DFT results

According to DFT (PBE), ordered LiTa$_{0.5}$Nb$_{0.5}$S$_{3}$ (R3) has an energy of formation of -0.96 eV per atom.